r2SCAN ΔSCF on HSE06 geometries gives a Zr atom (bonded to 7 O at 1.97 to 2.55 Å; 2.8 Å from the defect's centre; 2.9 Å into the amorphous ZrO2 from the interface) at interstitial H (charge +1; 4.6 Å into the amorphous ZrO2 from the interface) in a stack of amorphous ZrO2 film on amorphous SiO2 (remark: atoms' shifts narrowly missed their lab check; one small model of the interface) a Zr 3d chemical shift from the average binding energy in the bulk-like region of the amorphous ZrO2 in the absence of the defect of 0.15 eV.
HSE06 gives the Al–vacancy pair (Al_C–V_C) in C (space group No. 227) (net spin 0 μB at charge +1 and 1 μB at charge 0) (remark: from an extrapolated curve; such barriers missed their lab check, and real ones can be far lower) a classical hole capture barrier at charge 0 from the configuration coordinate diagram of 1.13 eV.
RPBE at r2SCAN's lattice predicts that Al-site Y neighboring interstitial H (Y_Al–H_i) in wurtzite AlN (charge +1, Cs symmetry, local vibrational mode: the 3rd highest of 4, a bend or wag of H across its bond to N) has an ω_harm of 940 cm-1.
r2SCAN ΔSCF on r2SCAN+rVV10 geometries gives a W atom (in Cl3HW; bonded to H and 3 Cl, and to 2 O of the surface) of the adsorbed product of the step O-WCl4* + AlHMe2 → O-WHCl3* + AlMe2Cl (earlier: WCl5 binds at O-H and loses Cl as HCl) on α-cristobalite SiO2(101) with 4.9 single silanols per nm² (coverage 0.61 per nm²) (remark: not checked against measurements; the product may have lower forms; less sure, as electrons probably drifted into a level that the hole pulls down; about the mean of a spin-split line; less sure for a transition metal in a compound) a W 4f7/2 CLS relative to W coordinated to 6 F in an isolated WF6 molecule of -5.33 eV and a final-state relaxation contribution to the W 4f7/2 chemical shift from tungsten bonded to 6 fluorine atoms in the free WF6 molecule of -1.78 eV.
harmonic transition-state theory on rev-vdW-DF2 predicts that the reaction HCl* → Cl* + H* on Si-terminated MnP-type RhSi(011) (axes b < a < c) precovered with 15.2 F per nm² (1.58 nm² cell) (remark: this method missed its lab check on clean surfaces' barriers; the surface itself rearranges; the layer rearranges into a lower form than its reference; an adsorbed state may be short-lived; the layer has a lower arrangement that the search missed; may include a further rebuilding of the surface; the layer is metastable; only an estimate, as no saddle converged; may be too fast, as any rise to the separated fragments isn't counted; a reactant or product has no intact minimum) has a common logarithm of the rate constant of the back reaction in s⁻¹ per site, at 300 °C and unit coverages of 6.9.
harmonic transition-state theory on rev-vdW-DF2 predicts that the reaction SiH3N(CH3)2* → N(CH3)2* + SiH3* on Si-terminated C54-TiSi2(111) precovered with 8.8 Si per nm² (1.36 nm² cell) (remark: this method missed its lab check on clean surfaces' barriers) has a log₁₀ of the forward rate constant kf (s⁻¹) at 200 °C of 6.1, a log₁₀ of the forward rate constant kf (s⁻¹) at 300 °C of 7.1, a log₁₀ of the forward rate constant kf (s⁻¹) at 400 °C of 7.9, a common logarithm of the rate constant of the back reaction in s⁻¹ per site, at 300 °C and unit coverages of 3.2 and a log10 of the reactive sticking coefficient at 300 °C of -3.6.
PBEsol with a finer k-mesh on r2SCAN+rVV10 geometries predicts that a Pca2_1 Hf0.5Zr0.5O2(001) ferroelectric capacitor with RuAl(110) top and bottom electrodes in short circuit (8 cation planes thick, ordered alloy, CsCl-type RuAl strained to fit the film, abrupt single-domain model, polarization counted from cubic fluorite, with 1/2 F added for each outermost cation at its top interface) (remark: not checked against measurements) has an energy asymmetry between the polar states, E(Pup) − E(P_down) of -0.34 J m⁻².
HSE06 gives V_O near the Al2SiO5/GaN(0001) interface (3.3 Å into the amorphous Al2SiO5 from interface 1, the Ga face, (0001), of GaN against Al2SiO5, at a site bonded to 2 Al + 1 Si) (remark: one site in one model) a total spin moment in charge state 0 of 0.00 μB and a min. Si-Al distance across vacancy (charge state 0) of 2.53 Å.
PBEsol on rescaled r2SCAN geometries gives cleavage through a sheet of Al on Cu sites in the (111) plane of Cu (space group Fm-3m) (6.03 Al per nm² or 1 per 3 primitive cells of the plane, neutral cell, cut between atomic planes 2.06 Å apart) (remark: the same calculation in r2SCAN missed its lab check) an E_seg per Al atom (bulk → relaxed cleavage surface, negative values weaken cohesion) of -0.26 eV and a relative shift of the relaxed separation work from the pure-crystal value of -7.8 %.
PBEsol ΔSCF on r2SCAN geometries predicts that O-site N neighboring La-site Si (N_O–Si_La) in A-La2O3 (charge -2, on the O site with 6 La at 2.73 Å, atom: O with 1 Si at 1.76 Å and 3 La at 2.51 to 2.71 Å, 1.8 Å from the defect) (remark: such values missed their lab check) has an O 1s XPS chemical shift vs. the equivalent site in the defect-free crystal of 0.25 eV and an O 1s binding energy minus its site-averaged value in the defect-free lattice of 0.38 eV.
PW6B95-D3(BJ)//ωB97X-D3(BJ) gives the gas-phase oxidative addition Cu(hfac) + H2O → CuH(hfac)(OH) (hfac: hexafluoroacetylacetonate) (remark: the same calculation in ωB97M-V missed its lab check on activation energies; the saddle lies below the product) an activation enthalpy at 298 K relative to the separated reactants on the singlet surface of 117.6 kJ/mol.
r2SCAN predicts that V on Ta's site in Ta2N (space group P-31m) has a μ(V) of 0.64 μB, a relaxation volume of -3.6 Å^3 and a minimum V-N distance of 2.08 Å.
HISS gives Se_N at an interfacial N dangling bond with Al2Ga back-bonds in SiO2 on the polar faces of Al0.25Ga0.75N (1.0 Å into the Al0.25Ga0.75N from interface 2, the N face, (000-1), of Al0.25Ga0.75N against SiO2) (remark: one site in one model; shallow levels aren't counted; includes a wider rearrangement of the stack; its depth differs with its charge) a most stable defect charge state with the Fermi energy at the valence-band maximum of Al0.25Ga0.75N of 2 e and a q (EF at Al0.25Ga0.75N CBM) of 0.00 e.
r2SCAN predicts that V_O with 2 added H near the a-ZrO2/a-Al2O3 interface (0.1 Å into the amorphous Al2O3 from interface 1) (remark: one site in one model; the defect moves or rebonds away from this site; a lower structure may be missing; the passivant doesn't stay bonded at the defect; its depth differs with its charge; not checked against measurements) has a passivation energy with respect to molecular H2 for EF at midgap of amorphous ZrO2 (exothermic < 0) of 0.10 eV.
PBEsol predicts that the band of the Si-Cl stretch of Cl bonded to Si (mixed with the motion of the slab's own bonds; one mode per cell) at the reacting site after the step GaCl3(g) → GaCl2* + Cl* (at two bonded surface atoms (bare Si and bare Si)) on Si(110) with adsorbed H covering the rest of the surface (1.3 nm² cell) (remark: not checked against measurements; the product may have lower forms; rough, from few k-points) has an IR intensity per cell summed over both in-plane directions of 26 km/mol.
PBEsol on HSE06 geometries predicts that C on Si's site next to Hf on Si's site in β-Si3N4 (space group P63/m) (charge -1, spin 1/2, about Cs symmetry, nucleus: Si with 4 N at 1.73 to 1.74 Å, 2.65 Å from the atom with the most spin, mean of 2 alike) (remark: the isotropic part lacks core polarization) has a ²⁹Si Fermi contact term of -29.1 MHz and an A_dip(²⁹Si) (A∥ = A_iso + 2A_dip) of -1.92 MHz.